Simulation summary

crystal; symmetry; system; functional; ionization energy [eV]
Co2F2O3Se(001) surface; Pnma; outermost layer Se, subsurface 2 O (out of O2F2), 2 F (out of O2F2), O and 4 Co, from the bulk band edges; r2SCAN+U; 6.78
ilmenite-type silver antimonate(0001) surface; -; outermost layer Ag, subsurface 3 O, from the bulk band edges; HSE06; 6.35
C12H24Br2FeN24O6; P-1; (101) surface, ending in N (out of 4 N) over H (out of HN2), C, N (out of HNBr) and H, from the bulk band edges; HSE06; 5.63
monoclinic lanthanum scandium borate(001) surface; C2/c; outermost layer 2 O, subsurface Sc, from the bulk band edges; HSE06; 7.91
cubic potassium manganese fluoride(100) surface; -; outermost layer MnF2, subsurface KF, from the bulk band edges; r2SCAN+U; 5.06
CdSc2Se4; Fd-3m; (111) surface, ending in half a plane of Sc over Cd, from the bulk band edges; r2SCAN+rVV10; 5.07
tetradymite (Bi2STe2); -; (0001) surface plane, outermost layer Te, subsurface Bi, from the bulk band edges; HSE06; 5.35
Ba2Mg2P3(001) surface; C2/m; outermost layer P, subsurface Ba, from the bulk band edges; HSE06; 3.15
Ba2OTe(101) surface; P4/nmm; outermost layer Te, subsurface Ba, from the bulk band edges; r2SCAN+rVV10; 5.30
H6MgO16S4(001) surface; P2_1/c; outermost layer O, subsurface HO (out of HO2), H (out of HO2), O, O, half a layer of S, HO, 2 O (out of HO2), O (out of HO2) and Mg, from the bulk band edges; HSE06; 9.54
Eu2H4Pd(001) surface; Pnma; outermost layer EuPdH, subsurface H, from the bulk band edges; HSE06; 3.31
CaFe5O7(001) surface; Cmcm; outermost layer Fe, subsurface O, from the bulk band edges; HSE06; 5.41
GaNO2Zn2(010) surface; Cmc2_1; outermost layer GaNO2Zn2, subsurface GaNO2Zn2, from the bulk band edges; r2SCAN; 6.12
Ba4ORbSb3(112) surface; I4/mcm; outermost layer half a layer of Rb2O2, subsurface Ba, from the bulk band edges; r2SCAN+rVV10; 2.33
CuInMg2S4(110) surface; I-42m; outermost layer CuInS2, subsurface S, from the bulk band edges; HSE06; 6.36
RhTe6Br3; R-3c; (10-10) surface, ending in Br over Te, Te, Te and RhBr, from the bulk band edges; r2SCAN+rVV10; 6.10
Y2CrO6; C2/c; (001) surface, ending in YO over O, from the bulk band edges; HSE06; 6.88
F6O6Sb4Zn3(310) surface; I-43m; outermost layer O (out of O2F2), subsurface Sb, Sb, OF2 (out of O2F2), ZnO2, O2F (out of O2F2) and Sb, from the bulk band edges; r2SCAN; 7.02
Co3Fe(PO4)4; Pm; (010) surface, ending in 2 O over CoFeP2O4, from the bulk band edges; r2SCAN+U; 8.85
boron nitride (BN); Fmm2; (010) surface plane, outermost layer BN, subsurface BN, from the bulk band edges; r2SCAN+rVV10; 5.85
GaInO5Zn2(10-10) surface; P6_3/mmc; outermost layer Zn2O3, subsurface In2Ga2O4, from the bulk band edges; HSE06; 7.23
CrF4Mn(100) surface; P2_1/c; outermost layer F, subsurface Mn, from the bulk band edges; HSE06; 5.50
BaIn2P2(10-10) surface; P6_3/mmc; outermost layer In (out of InP), subsurface P (out of InP) and Ba, from the bulk band edges; r2SCAN+rVV10; 2.65
double perovskite barium nickel tungstate(110) surface; -; outermost layer 2 O, subsurface Ba2NiWO2, from the bulk band edges; r2SCAN+U; 6.42